[MACE-MPA-0 (machine-learned potential)] V3Si5Ge in C2: bulk elastic modulus = 210 GPa
[PET-OMat-S (machine-learned potential)] LiTaPtCd in F-43m: polycrystalline longitudinal elastic wave velocity vl = 4.213 km s⁻¹, isotropic aggregate VS = 2.154 km s⁻¹, Debye temperature ΘD from the average sound velocity = 284.0 K
[HSE06] In2BiSb in P-4m2 (remark: doubtful: it includes the strain energy of another functional's geometry): excess enthalpy over a mechanical mixture of F-43m InSb and F-43m InBi = 5.707 meV atom⁻¹
[PBEsol] KRbLi2Cd2O4 in Cm (remark: doubtful): static εr = 11.1
[OFR2] ZrGe in Fm-3m: formation enthalpy = -0.83 eV per atom
[r2SCAN+D3(BJ)] Ca2Mg2AsS2Cl in Imm2: effective mass of electrons = 0.46 m0
[SOGGA] InAl3P2As2 in R3m: mean clamped-ion dielectric constant = 9.725, zero-frequency electronic refractive index (directional average) = 3.118, signed birefringence (nε − nω) = 0.019
[HSE06] FeCo2AlC in P4/mmm, biaxially strained by -1% in the (100) plane: magnetization M = 1.00 Bohr magnetons per atom